Calculated properties

| compound | symmetry | case | theory | remark | result |
|---|---|---|---|---|---|
| Mo(110)-(2×1)-O with O in threefold hollows at half-monolayer coverage | - | band of the skeletal bend at N bonded to two C and two Mo (mixed with the symmetric Mo-N stretch of N bonded to two C and two Mo; rock of CH3 bonded to N; the higher in wavenumber of 2 such; one mode per cell) at the reacting site after the step SiMe3(NMe2) → SiMe3* + NMe2*, cell area 1.1 nm² | r²SCAN+rVV10 | not checked against measurements; the product may have lower forms | out-of-plane IR intensity per cell 0.2 km/mol |
| AlH2Br–H bond-breaking step AlH3Br* → AlH2Br* + H* on Al-terminated D023-ZrAl3(110) | - | - | optB88-vdW//rev-vdW-DF2 | the same calculation in rev-vdW-DF2 missed its lab check | activation energy (Ea) relative to the adsorbed reactant state 0.06 eV |
| Pb2ZrTiO6 | R3m | Gd on Pb's site, on the 3a site with 9 O neighbours at a mean 2.77 Å | r²SCAN with HSE06 band edges | a further charge may be stable; this method missed its lab check | only stable charge state q 1 e |
| hydroxylated α-Al2O3(0001), with 15.3 bridging OH per nm² | - | N atom (in a molecule with no bond to the surface; bonded to 2 C and Si; accepting an H bond from O) of intact adsorbed SiMe3(NEt2), coverage 0.73 per nm² | PBEsol ΔSCF on r²SCAN+rVV10 geometries | its lab check passed, but had no case like this | N 1s core ionization energy (relative to the vacuum level of the surface with no adsorbate, calibrated using one experimental peak) 402.96 eV |
| second intermediate in the aqueous cleavage of the Si-N bond of Si(OSiH3)(NH2)2-NHSiH3 (a cluster model of silicon oxynitride) by H2F3⁻ | - | 3 further explicit waters, etchant at 1 mol/L, associative path; at this point: adduct | B3LYP-D4/C-PCM | - | Si-N bond distance (bond to the leaving group) 1.714 Å; new-bond length d(Si–F) 1.720 Å; angle between the newly bound group and the leaving group at the reaction center 91 deg |
| gaseous TaF4(NiPr2) | - | name: (diisopropylamido)tetrafluorotantalum | binary-encounter-Bethe (BEB) theory on Hartree-Fock orbitals with an ωB97M-V threshold | not checked against measurements | peak electron-impact total ionization cross section (TICS) 22.9 Å²; incident electron energy at maximum ionization cross section 92 eV |
| cleavage of one H atom from adsorbed CH2C to form CHC* and H* on the Sc/Si termination of ScSi(010) (axes chosen so that c < a < b) | - | - | optB88-vdW//rev-vdW-DF2 | not checked against measurements | energy of reaction with all species adsorbed separately 0.10 eV |
| EtSH adsorbed on GaN(0001), with three F for every four top Ga atoms | - | coverage 0.95 per nm², intact | rev-vdW-DF2//r²SCAN+rVV10 | not checked against measurements; the slab has an unscreened polarization field; a bond of the surface opens | E_ads (negative for stable adsorption) -1.68 eV |
| trigonal Al3Cu2 | P-3m1, No. 164 | Cl at a vacancy of Cu near Cu on Al's site, replacing one 1a Al atom | r²SCAN + defect scattering theory | not checked against measurements | direction-averaged residual resistivity per atomic percent in the dilute limit 35.5 μΩ cm per at.%; a-axis residual resistivity per atomic percent in the dilute limit 31.0 μΩ cm per at.%; specific residual resistivity along the c axis (dilute limit) 44.6 μΩ cm per at.% |
| polar orthorhombic HfO2 (space group 29) with cation-site La at 6.25% and compensating O vacancies on 1.56% of the O sublattice | - | (001) film, -3% biaxial strain, Hf30La2O63 SQS cell, homogeneous polarization switching via the tetragonal phase | DFT (r2SCAN) | not checked against measurements; the tetragonal structure is distorted | activation barrier for ferroelectric switching 82.6 meV per formula unit; ΔE between final and initial polarization states, E_final − E_initial, with dopants kept on their original sites 56.7 meV per formula unit; c-axis spontaneous polarization, half the polarization change on switching 55.0 μC/cm² |
| α-cristobalite SiO2(101) surface with a coverage of 4.9 F/nm² | - | etch step (*O)SiF3 + CF3(g) → *O• + SiF3(CF3)(g) (CF3• breaking the last Si-O back bond, from the Si side; once the site has reacted with 2 HF), 1.63 nm² surface cell | HSE06-D3(BJ)//r²SCAN+rVV10 | - | E_LUMO of the reacted slab (E_vac = 0, any gas product removed) -6.82 eV |
| lanthanum- and titanium-doped Pca2_1 Hf0.5Zr0.5O2 with the two dopants on 12.5% and 6.25% of the cation sites respectively and 3.12% of the O sites vacant for charge compensation | - | stress-free, one Hf13Zr13La4Ti2O62 SQS, monodomain, 1 = long axis, 3 = polarization direction with fluorite as the nonpolar reference | DFT-PBEsol | not checked against measurements | elastic stiffness constant C11 267 GPa; elastic stiffness constant C22 335 GPa; elastic stiffness constant C33 326 GPa; elastic stiffness constant C23 121 GPa; elastic stiffness constant C13 84 GPa; elastic stiffness constant C12 121 GPa |
| ZrSiO4 | I41/amd | vacancy of O next to a vacancy of O, charge -1, spin 1/2, about C2 symmetry, nucleus: O with 1 Si at 1.68 Å and 2 Zr at 2.16 to 2.21 Å, 4.41 Å from the atom with the most spin, mean of 2 alike | r²SCAN on HSE06 geometries | this charge is never the stable one; in a test radical the isotropic part was over 25% off the all-electron value | ¹⁷O A_iso 2.54 MHz; ¹⁷O anisotropic hfi parameter (A∥ − a)/2 0.35 MHz |
| m-O2Zr | - | Zr-site Si complexed with Zr-site Ti, charge +1, spin 1/2, about C1 symmetry, nucleus: Zr with 7 O at 2.02 to 2.46 Å, 2.12 Å from the atom with the most spin | hybrid DFT (HSE06) | a lower, rearranged state exists; the isotropic part lacks core polarization | axial hyperfine parameter b of ⁹¹Zr (defined by A∥ = a + 2b) 0.73 MHz |
| fluorinated monoclinic HfO2(001) with 7.6 × 10¹⁴ bridging F atoms/cm² | - | O atom (bonded to C, and to Hf of the surface; accepting an H bond from O) of intact adsorbed acetylacetone (enol), surface coverage 0.95 nm⁻² | HSE06 ΔSCF on r²SCAN+rVV10 geometries | not checked against measurements; one of several forms of this termination; the surface is metastable, as it has a lower form | O 1s binding energy shift relative to O bonded to C in gas-phase acetylacetone 1.12 eV |
| SiO2 layer on the (111) surface of silicon | - | interstitial H (charge +1; 9.0 Å into the Si from the interface; nearest its centre are H at 0.0 Å, Si at 1.6 Å and Si at 1.6 Å) in a stack | PBEsol on HSE06 geometries | atoms' shifts narrowly missed their lab check; one small model of the interface | initial-state contribution to the defect-induced Si 2p binding-energy shift ΔEB, averaged over 2 atoms at a distance of 1.6 Å from the defect center 0.96 eV; defect-induced Si 2p core-level binding-energy shift without final-state effects, for an individual atom 2.9 Å from the defect centre 0.35 eV; initial-state contribution to the defect-induced Si 2p binding-energy shift ΔEB, averaged over 2 atoms at a distance of 3.0 Å from the defect center 0.36 eV; initial-state contribution to the defect-induced Si 2p binding-energy shift ΔEB, averaged over 2 atoms at a distance of 3.2 Å from the defect center 0.38 eV; defect-induced Si 2p core-level binding-energy shift without final-state effects, for an individual atom 3.3 Å from the defect centre 0.41 eV; initial-state contribution to the defect-induced Si 2p binding-energy shift ΔEB, averaged over 4 atoms at a distance of 3.7 Å from the defect center 0.31 eV |
| gaseous AlCl2(hfac) | - | name: dichloro(hexafluoroacetylacetonato)aluminium | G0W0@ωB97X-D3(BJ)//ωB97X-D3(BJ) | not checked against measurements | binding energy of occupied level 20 counted down from the HOMO, degenerate levels counted once 19.8 eV; binding energy of occupied level 21 counted down from the HOMO, degenerate levels counted once 20.3 eV; binding energy of occupied level 22 counted down from the HOMO, degenerate levels counted once 21.3 eV; binding energy of occupied level 23 counted down from the HOMO, degenerate levels counted once 22.2 eV; binding energy of occupied level 24 counted down from the HOMO, degenerate levels counted once 23.1 eV; binding energy of occupied level 25 counted down from the HOMO, degenerate levels counted once 24.8 eV |
| Mg on the Si sublattice at the (131) twin in C54 TiSi2 | - | 2.74 solute atoms per nm², with a the shortest axis and c the longest | PBEsol + Landauer transport | the same calculation in r2SCAN missed its lab check on pure metals' clean boundaries; may not be converged | impurity-induced excess boundary resistance (resistance × area) -0.13 fΩ m²; specific resistance 1.79 fΩ m²; mean electron reflectivity 52.7 %; Landauer conductance per unit area 0.2945 ×10¹⁵ S/m² |
| I in place of one Ni atom 3.3 Å below the Ni/Si-terminated NiSi(010) surface | - | axes b < a < c | rev-vdW-DF2 | this method missed its lab check on pure metals; metastable, as a structure with a displaced host atom lies over 1 eV lower | substitution energy with I referenced to HI(g) − ½ H2(g) and Ni to ferromagnetic bulk Ni 5.74 eV |
| non-crystalline In–Ga–Zn oxide with [In]:[Ga]:[Zn] = 5:1:3 | - | In atom (bonded to 5 O at 2.05 to 2.41 Å), pristine, quenched model 6 | LAK on r²SCAN geometries | such values missed their lab check, which had only other elements; a learned potential made the glass | nuclear quadrupole interaction constant C_Q(¹¹⁵In) -245 MHz |
| non-crystalline In–Ga–Zn oxide with [In]:[Ga]:[Zn] = 3:2:1 | - | O atom (bonded to 2 In and 2 Zn at 1.93 to 2.29 Å) (the lower in coupling of 2 such), pristine, quenched model 7 | r²SCAN with semicore states | such values missed their lab check; a learned potential made the glass; the sign means little, as η is near 1 | ¹⁷O quadrupole coupling C_Q (eQV_zz/h) -2.45 MHz |
| rutile (O2Ti) | - | Ti-site Mn, charge +1, spin 2, about C1 symmetry, nucleus: O with 1 Mn at 1.89 Å and 2 Ti at 1.92 to 2.05 Å, 1.89 Å from the atom with the most spin, mean of 4 alike | hybrid DFT (HSE06) | a lower, rearranged state exists | ¹⁷O A_iso -1.05 MHz; ¹⁷O anisotropic hfi parameter (A∥ − a)/2 3.09 MHz; oxygen-17 quadrupole coupling constant (QCC) -3.83 MHz; electric field gradient asymmetry parameter 0.61; N↑ − N↓ in the atom's Voronoi cell 0.044 electrons; site-projected net spin of p character (PAW sphere) 0.029 electrons |
| amorphous Al2O3 MIM capacitor with Pt(111) electrodes | - | O atom (bonded to 4 Al at 1.82 to 2.16 Å; 2.8 Å into the amorphous Al2O3 from the electrode's outer plane) in a stack | DFT (r2SCAN) | one small model of the interface | Bader partial charge q of oxygen (ground state) -1.72 e; increase in electron population on the core-hole atom from states within about 1 eV of the Fermi energy -0.01 |
| Si3H8(ads) → SiH3SiH2SiH2(ads) + H(ads) on Si-terminated tetragonal MoSi2(112), C6H6-precovered at 1.8 nm⁻² | - | surface cell area 1.65 nm² | rev-vdW-DF2 | not checked against measurements; an adsorbed state may be short-lived | energy of reaction with all species adsorbed separately -0.68 eV |